Computed values

[GW (G0W0 from HSE06)] ordered AgHg₀.₅Zn₀.₅F₂ (I4̄2m): computed band gap = 3.77 eV
[r2SCAN meta-GGA] ordered Fe₃Ge₀.₅Si₀.₅ (P4/mmm): max. atomic moment = 2.71 Bohr magnetons, μ0M = 1.78 T, magnitude of the spin polarisation P at the Fermi energy = 38 %, energy advantage of parallel spin alignment over the best alternative arrangement = 49 meV per magnetic atom
[r2SCAN meta-GGA] Ti₂MnFeRuCu (P4mm): formation energy from the elements = -0.34 eV/atom
[r2SCAN+rVV10] GeTeSe₄ (P1): computed band gap = 1.33 eV
[SCAN] TiO₂ (titanium dioxide) (C2/c): net spin moment = 0.00 Bohr magnetons per atom
[r2SCAN meta-GGA] Ge₂TcO₆ (P1): V/N = 9.9 A^3/atom
[r2SCAN meta-GGA] SrIn₂ZrN₄ (R3m): formation energy from the elements = -0.80 eV/atom
[r2SCAN meta-GGA] TcNi₂B₂(112) surface (C2/m), without spin polarization: E_surf = 2.24 J/m^2
[r2SCAN+rVV10] BeSi₂O₅ (P1̄): net spin moment = 0.00 Bohr magnetons per atom
[r2SCAN meta-GGA] LaCoAl4 (Pmma): density = 4.68 g/cm³, formation energy with respect to competing phases = -3 meV per atom, atomization energy per atom = 4.34 eV/atom, electronic DOS g(EF) = 0.20 per eV per atom [experiment: density 4.61 g/cm³ (orthorhombic)]
[r2SCAN meta-GGA] WOs (Pm-3m): net spin moment = 0.00 Bohr magnetons per atom
[optB86b-vdW] ordered In₀.₅Al₀.₅Se (I4/mcm): density = 4.89 g/cm³, formation energy with respect to competing phases = 18 meV per atom